First-principles data

In4PAs2Sb (R3m) by GFN1-xTB (tight binding) (remark: without LO-TO splitting) -> highest-frequency Γ mode without LO–TO splitting 327 1/cm
Ca3AsF3 (P21/m) by SevenNet-0 (machine-learned potential) -> ΔEf -2.80 eV atom⁻¹
CuAg3Si2Se6 (P1), at 0.5 GPa by HSE06 -> calculated energy band gap 1.59 eV
BiCdBaBr (R-3m) by HSE06 -> calculated energy band gap 0.20 eV
GaZnPS (R3m) by LDA -> calculated energy band gap 1.72 eV
Al2AuAgO4 (P-6m2) by r2SCAN -> lowest zone-center optical phonon frequency (negative if imaginary) 58.12 1/cm, orientation-averaged phonon thermal conductivity at 300 K 36.66 W/(m K), lattice thermal conductivity κ⊥ (normal to c) at 300 K 41.98 W/(m K), c-axis lattice thermal conductivity at 300 K 26.01 W/(m K), lattice thermal conductivity (κxx + κyy + κzz)/3 at 300 K with one isotope per element 36.90 W/(m K)
Te2As2Se (R-3m) by r2SCANh -> calculated smallest direct gap 0.968 eV
CdPb2S3 (Cmcm) by LDA -> calculated energy band gap 0.37 eV